DFT results

Q: What does DFT (PBEsol) give for HgZn3Te4 [Cm]?
A: The mean distance from the Te site to its 4 nearest neighbours is 2.673 Å.

Q: What does LAK give for a two-dimensional structure of SiP (ε_biax = +1% in plane)?
A: The electron affinity is 3.86 eV.

Q: What does r²SCAN+D4 give for Bi3SbSe3Te3 [R3m] (shear strain of +4.5% between the [11-20] and [1-100] directions)?
A: The energy relative to the unstrained cell is 5.614 meV/atom and the shear stress is 1.263 GPa.

Task: estimate the PET-OMat-S (machine-learned potential) result for Ge2SeTe [Cm] (ordered, space group Cm, 39% unlike pairs).
Answer: shear modulus (Hill average) 17.72 GPa, Young's modulus (Hill average) 44.29 GPa, Poisson's ratio (Hill average) 0.250, longitudinal speed of sound in a polycrystal 3.090 km/s, transverse speed of sound in a polycrystal 1.785 km/s and elastic Debye temperature 198.5 K

Q: What does DFT (PBEsol) give for CdIn2Se4 [P-42m] (-0.5% biaxial strain in the (001) plane)?
A: The hole mass (harmonic mean over directions) is 0.719 m_e, the energy relative to the unstrained cell is 0.262 meV/atom and the mean in-plane stress, positive in tension is -0.267 GPa.

Task: estimate the DFT-LDA result for TaW3S2Se6 [Pm] (-0.75% uniaxial strain along [001]).
Answer: volume 19.0 Å³/atom

Task: estimate the r²SCAN+D3(BJ) result for 3R-GaSe.
Answer: energy relative to the P-6m2 structure -0.19 meV/atom

Task: estimate the DFT (PBEsol) result for SnGe2Si3N8 [C2] (ε_biax = +2% in the (001) plane).
Answer: electron effective mass 0.28 m_e